DFT results

- ScTaN2(11-20) surface (space group P63/mmc), 7.6 Å thin film: DFT (r2SCAN) average nearest-neighbor distance ⟨d_NN⟩ 2.097 angstrom, z_max − z_min of the slab's atomic positions 6.243 angstrom, min. internuclear distance 1.959 angstrom
- HfTe5 (space group Cm), sheet, 3 layers: HSE06+D3 average nearest-neighbor distance ⟨d_NN⟩ 2.887 angstrom, thickness excluding van der Waals radii 18.25 angstrom, average layer-to-layer distance 7.118 angstrom
- PtGaSi(100) surface (space group P4/nmm), 10.3 Å thin film: DFT (r2SCAN) average nearest-neighbor distance ⟨d_NN⟩ 2.471 angstrom, z_max − z_min of the slab's atomic positions 8.256 angstrom, min. internuclear distance 2.374 angstrom
- Au2Ag(100) surface (space group Cmcm), 6.1 Å thin film: DFT (r2SCAN) average nearest-neighbor distance ⟨d_NN⟩ 2.855 angstrom, z_max − z_min of the slab's atomic positions 4.123 angstrom, min. internuclear distance 2.844 angstrom
- In4GaAs3Sb2 (space group R3m), (11-20) surface, 6.6 Å film: DFT (r2SCAN) average nearest-neighbor distance ⟨d_NN⟩ 2.630 angstrom, z_max − z_min of the slab's atomic positions 5.242 angstrom, min. internuclear distance 2.472 angstrom
- Ga3Al2N2As3(11-20) surface (space group R3m), 5.5 Å thin film: DFT (PBEsol) average nearest-neighbor distance ⟨d_NN⟩ 2.160 angstrom, z_max − z_min of the slab's atomic positions 4.663 angstrom, min. internuclear distance 1.854 angstrom
- Au2GaSn2(010) surface (space group Cmc21), 13.0 Å thin film: DFT (r2SCAN) average nearest-neighbor distance ⟨d_NN⟩ 2.694 angstrom, z_max − z_min of the slab's atomic positions 10.48 angstrom, min. internuclear distance 2.528 angstrom
- Ca3Mg2In2, (001) surface slab, film thickness ~10 Å, plane indexed on the ordered lattice, Li replacing the outermost Ca atoms: DFT (PBEsol) average nearest-neighbor distance ⟨d_NN⟩ 3.016 angstrom, thickness excluding van der Waals radii 7.739 angstrom, first-neighbor distance from a substitutional site to the film's host atoms 3.010 angstrom
- WNi2(10-10) surface (space group P6/mmm), 3.5 Å thin film: DFT (PBEsol) average nearest-neighbor distance ⟨d_NN⟩ 2.361 angstrom, z_max − z_min of the slab's atomic positions 2.276 angstrom, min. internuclear distance 2.276 angstrom
- Zr3RhGa5(10-10) surface (space group P-62m), 22.9 Å thin film: DFT (r2SCAN) average nearest-neighbor distance ⟨d_NN⟩ 2.614 angstrom, z_max − z_min of the slab's atomic positions 21.61 angstrom, min. internuclear distance 2.523 angstrom
- Ti2InN(11-20) surface (space group R3m), 4.6 Å thin film: DFT (r2SCAN) average nearest-neighbor distance ⟨d_NN⟩ 2.192 angstrom, z_max − z_min of the slab's atomic positions 3.260 angstrom, min. internuclear distance 1.909 angstrom
- RhAl4Ge(110) surface (space group I41/amd), 6.3 Å thin film: DFT (r2SCAN) average nearest-neighbor distance ⟨d_NN⟩ 2.477 angstrom, z_max − z_min of the slab's atomic positions 4.521 angstrom, min. internuclear distance 2.446 angstrom
- Ca3MnGa3Ge2(10-10) surface (space group P-62m), 6.0 Å thin film: DFT (r2SCAN) average nearest-neighbor distance ⟨d_NN⟩ 2.777 angstrom, z_max − z_min of the slab's atomic positions 5.280 angstrom, min. internuclear distance 2.620 angstrom
- CoCu3In6(11-20) surface (space group P3m1), 8.9 Å thin film: DFT (r2SCAN) average nearest-neighbor distance ⟨d_NN⟩ 2.626 angstrom, z_max − z_min of the slab's atomic positions 7.249 angstrom, min. internuclear distance 2.551 angstrom
- MgNi6Ga8(10-11) surface (space group R-3), 11.2 Å thin film: DFT (r2SCAN) average nearest-neighbor distance ⟨d_NN⟩ 2.378 angstrom, z_max − z_min of the slab's atomic positions 10.11 angstrom, min. internuclear distance 2.313 angstrom
- tetragonal LiYF4(001) surface, 13.3 Å thin film: hybrid DFT (HSE06) average nearest-neighbor distance ⟨d_NN⟩ 1.961 angstrom, z_max − z_min of the slab's atomic positions 12.58 angstrom, min. internuclear distance 1.891 angstrom
- BaAl2Ge2(100) surface (space group I4/mmm), 8.5 Å thin film: DFT (PBEsol) average nearest-neighbor distance ⟨d_NN⟩ 2.720 angstrom, z_max − z_min of the slab's atomic positions 6.695 angstrom, min. internuclear distance 2.481 angstrom
- CaMgAu2 (space group P4/mmm), (110) surface, 7.2 Å film: DFT (r2SCAN) average nearest-neighbor distance ⟨d_NN⟩ 2.847 angstrom, z_max − z_min of the slab's atomic positions 5.315 angstrom, min. internuclear distance 2.735 angstrom
- TiCo2Si, (110) film, about 8 Å thick, with Rh for the outermost Co: DFT (PBEsol) average nearest-neighbor distance ⟨d_NN⟩ 2.435 angstrom, thickness excluding van der Waals radii 6.531 angstrom, first-neighbor distance from a substitutional site to the film's host atoms 2.441 angstrom
- Mg5In6Ga (space group Immm), (001) surface, 20.2 Å film: DFT (r2SCAN) average nearest-neighbor distance ⟨d_NN⟩ 3.094 angstrom, z_max − z_min of the slab's atomic positions 18.17 angstrom, min. internuclear distance 3.017 angstrom
- MoIr3Al2(101) surface (space group P4/mmm), 13.8 Å thin film: DFT (r2SCAN) average nearest-neighbor distance ⟨d_NN⟩ 2.548 angstrom, z_max − z_min of the slab's atomic positions 12.90 angstrom, min. internuclear distance 2.468 angstrom
- SbBO3 (space group P-1), sheet, 4 layers: rVV10 average nearest-neighbor distance ⟨d_NN⟩ 1.515 angstrom, thickness excluding van der Waals radii 22.46 angstrom, average layer-to-layer distance 6.188 angstrom
- orthorhombic BiFeO3(001) surface, 5.4 Å thin film: DFT (PBEsol) (remark: not the ground state) average nearest-neighbor distance ⟨d_NN⟩ 1.942 angstrom, z_max − z_min of the slab's atomic positions 4.218 angstrom, min. internuclear distance 1.820 angstrom
- Ca4Ag2InGa (space group R-3m), (11-20) surface, 7.8 Å film: DFT (r2SCAN) average nearest-neighbor distance ⟨d_NN⟩ 3.099 angstrom, z_max − z_min of the slab's atomic positions 5.526 angstrom, min. internuclear distance 2.961 angstrom